Y2AuN (Cmcm) | r²SCAN | K0 111 GPa
CaNiGa6 (P4/mmm) | r²SCAN | K0 79 GPa
SrCaN (P21/m) | r²SCAN+rVV10 | K0 31 GPa
SnSbSe3 (R3m) | r²SCAN+rVV10 | K0 39 GPa
Ba2NiGe (R3m) | r²SCAN+rVV10 | K0 18 GPa
Zr8Cu (I4/mmm) | r²SCAN | K0 91 GPa
ZnF3 (Pm-3m) | r²SCAN | K0 94 GPa
Ca8Mg2Pt (C2/m) | r²SCAN | K0 24 GPa
ScMg15 (P-6m2) | r²SCAN | K0 41 GPa
Ni6In2C (Fm-3m) | r²SCAN | K0 180 GPa
SrCuZnGa (R3m) | r²SCAN | K0 54 GPa
Eu2(C4O4)2(C2O4)·4H2O (P21/c) | r²SCAN+rVV10 | K0 26 GPa
LiSrN (P42/mmc) | r²SCAN | K0 58 GPa
Dy2Sn2O7 (Fd-3m) | r²SCAN | K0 190 GPa
MgZn2P2 (P-3m1) | r²SCAN | K0 80 GPa
Ag2Zn(SCN)4 (C2/c) | r²SCAN | K0 13 GPa